Simulation summary

formula; case; method; remark; quadrupole coupling C_Q of ¹⁷O [MHz]; field-gradient asymmetry η
amorphous InGaZnO4 (cooled at 3 K/ps); "O atom (bonded to 2 In and 1 Zn; 2.64 Å from the defect) at interstitial H (charge +1; as a hydroxyl; nearest metals Ga at 2.5 Å, Zn at 2.7 Å, Zn at 2.7 Å, In at 2.8 Å and Zn at 2.8 Å)"; DFT (r2SCAN); "such values missed their lab check; a learned potential made the glass"; 4.77; 0.40